Computed values

When RuRh2Co in P4/mmm, #123 is calculated with r2SCAN (remark: doubtful; without LO-TO splitting), the highest Γ-point phonon frequency is 248 cm⁻¹.